Simulation summary

Pd3InSn2 in P-6m2 (at 4 GPa) was studied in DFT (LDA), where its DOS within ~0.2 eV of E_F equals 0.490 states/eV per atom.
Within LAK, HfSn2 in Cmcm (remark: doubtful) is found to have a DOS within ~0.2 eV of E_F of 0.308 states/eV per atom.
Fe2InSi in P4/mmm was studied in r²SCAN+SOC, where its DOS within ~0.2 eV of E_F equals 0.818 states/eV per atom, its largest local spin magnetic moment μ_spin equals 1.824 μ_B and its magnitude of the largest atomic orbital magnetic moment equals 0.052 μ_B.
Within rSCAN, RuSn2 in I4/mcm (under uniaxial strain of -1.6% in the [100] direction) is found to have a DOS within ~0.2 eV of E_F of 0.570 states/eV per atom.
Cu2ZnSi2 in C2/m (biaxial ε_∥ = -1%, (001) plane) was studied in HSEsol, where its DOS within ~0.2 eV of E_F equals 0.216 states/eV per atom and its mean in-plane stress (negative in compression) equals -1.980 GPa.
Zr3O in R-3c (+3% biaxial strain in the (11-20) plane) was studied in DFT-r2SCAN, where its DOS within ~0.2 eV of E_F equals 0.437 states/eV per atom, its strain energy equals 18.23 meV per atom and its mean in-plane stress (negative in compression) equals 4.527 GPa.
Within TM, Nb3MoSi2 in Fmm2 is found to have a DOS within ~0.2 eV of E_F of 0.852 states/eV per atom.
Within vdW-DF3-opt2, Sr2Au6In in Fm-3m (remark: doubtful) is found to have a DOS within ~0.2 eV of E_F of 0.251 states/eV per atom.